We ran r2SCAN+rVV10 on a shorted capacitor of polar (Pca21) Hf0.5Zr0.5O2 (001) between Ti(0001) electrodes (8 cation planes thick, ordered alloy, hcp Ti strained to fit the film, abrupt single-domain model, polarization counted from cubic fluorite, planes counted from the interface that the polarization points away from) (remark: not checked against measurements; the film became distorted at an interface) and found that its g(E_F) for cation layer 7 is 0.039 per eV per cation and its g(E_F) for cation layer 8 is 0.22 per eV per cation.
We ran r2SCAN+rVV10 on (001)-oriented polar orthorhombic HfO2 (space group Pca2_1) between short-circuited (110)-oriented tungsten electrodes (8 cation planes thick, bcc W strained to fit the film, abrupt single-domain model, polarization counted from cubic fluorite, with 1 O added for each outermost cation at its top interface, polarized away from the top interface, planes counted from the interface that the polarization points away from) (remark: not checked against measurements) and found that its g(E_F) for cation layer 7 is 0.0090 per eV per cation and its g(E_F) for cation layer 8 is 0.25 per eV per cation.
We ran r2SCAN+rVV10 on an MFM capacitor at V = 0 (film: Pca21 ZrO2 (001), both electrodes: TiN (111) with Ti termination) (8 cation planes thick, rock-salt TiN strained to fit the film, abrupt single-domain model, polarization counted from cubic fluorite, with 1/2 O removed for each outermost cation at its top interface, polarized away from the top interface, planes counted from the interface that the polarization points away from) (remark: not checked against measurements) and found that its g(E_F) for cation layer 7 is 0.095 per eV per cation and its g(E_F) for cation layer 8 is 0.25 per eV per cation.
When the RuAl(110)/w-AlN(0001)/RuAl(110) heterostructure under short-circuit boundary conditions (8 cation planes thick, CsCl-type RuAl strained to fit the film, abrupt single-domain model, polarized from bottom to top, with one N moved from the film's outermost layer into the electrode at the bottom interface, one per 83 Å², neutral cell, planes counted from the interface that the polarization points away from) is calculated with r2SCAN+rVV10 (remark: not checked against measurements; the electrode is strained by up to 6.2%), the g(E_F) for cation layer 7 is 0.0053 per eV per cation and the g(E_F) for cation layer 8 is 0.017 per eV per cation.
When a shorted MIM structure with cobalt-terminated CoAl(001) plates and a (001)-oriented P4mm PbZr0.5Ti0.5O3 insulator (17 cation planes thick, ending in PbO, ordered alloy, CsCl-type CoAl strained to fit the film, abrupt single-domain model, planes counted from the interface that the polarization points away from) is calculated with r2SCAN+rVV10 (remark: not checked against measurements), the g(E_F) for cation layer 7 is 2.7e-05 per eV per cation, the g(E_F) for cation layer 8 is 2e-06 per eV per cation, the g(E_F) for cation layer 9 is 6.9e-06 per eV per cation, the g(E_F) for cation layer 10 is 2.3e-06 per eV per cation, the g(E_F) for cation layer 11 is 4.1e-05 per eV per cation and the g(E_F) for cation layer 12 is 6.8e-05 per eV per cation.
We ran r2SCAN+rVV10 on a wurtzite AlN(0001) film sandwiched between two Ag(001) electrodes under short-circuit boundary conditions (thickness 8 cation planes, fcc-Ag strained in plane to the ferroelectric, atomically sharp interfaces, monodomain, plane index increasing along P) (remark: not checked against measurements; the electrode is strained by up to 7.0%; an electrode reconstructed) and found that its g(E_F) for cation layer 7 is 0.0051 per eV per cation and its g(E_F) for cation layer 8 is 0.032 per eV per cation.
We ran r2SCAN+rVV10 on a short-circuited Pt(001)/PbTiO3(001)/Pt(001) capacitor with a tetragonal P4mm film (17 cation planes thick, ending in TiO2, fcc Pt strained to fit the film, abrupt single-domain model, with Al in place of all the outermost cations at its top interface, polarized toward the top interface, reached by spontaneous reversal from the opposite polarity, planes counted from the interface that the polarization points away from) (remark: not checked against measurements) and found that its g(E_F) for cation layer 7 is 3.2e-06 per eV per cation, its g(E_F) for cation layer 8 is 1.3e-06 per eV per cation, its g(E_F) for cation layer 9 is 5.8e-06 per eV per cation, its g(E_F) for cation layer 10 is 1.1e-05 per eV per cation, its g(E_F) for cation layer 11 is 0.00019 per eV per cation and its g(E_F) for cation layer 12 is 9.7e-05 per eV per cation.
We ran r2SCAN+rVV10 on a short-circuited metal-insulator-metal stack of hexagonal wurtzite GaN(0001) with IrO2-terminated SrIrO3(001) on both sides (8 cation planes thick, cubic perovskite SrIrO3 strained to fit the film, single domain, planes counted from the interface that the polarization points away from) (remark: not checked against measurements; an electrode reconstructed; an interface reacted) and found that its g(E_F) for cation layer 7 is 0.0072 per eV per cation and its g(E_F) for cation layer 8 is 0.030 per eV per cation.
We ran r2SCAN+rVV10 on a short-circuited metal-insulator-metal stack of hexagonal wurtzite Al0.67Sc0.33N(0001) with IrO2-terminated SrIrO3(001) on both sides (8 cation planes thick, ordered alloy with zigzag chains of the rarer cation, cubic perovskite SrIrO3 strained to fit the film, single domain, polarity named as it started, planes counted from the interface that the polarization points away from) (remark: not checked against measurements; the electrode is strained by up to 5.1%; the film didn't stay uniform, so its phase and any polarization are only the starting ones; an electrode reconstructed; an interface reacted) and found that its g(E_F) for cation layer 7 is 0.0011 per eV per cation and its g(E_F) for cation layer 8 is 0.0046 per eV per cation.